First-principles data

[r2SCAN meta-GGA] La₂Pd₄GaSb₃ (P4̄m2, #115): number of electrons in occupied 5p states per Sb atom = 3.4, occupied Sb 5p band centre relative to EF = -3.52 eV